Calculated properties

When In5GaSb6 in P3m1 (at 4 GPa) is calculated with PET-OMAD-S+D3(BJ) (machine-learned potential), the volume is 30 Å³ per atom.
When FeHfPb in No. 62 is calculated with GGA-PBEsol, the volume is 18 Å³ per atom.